Calculated properties

Formula  Space group  Functional  Remark  ω_max(Γ) [cm⁻¹]
Ni₃HgC  Pm-3m, #221  PBE  without LO-TO splitting  481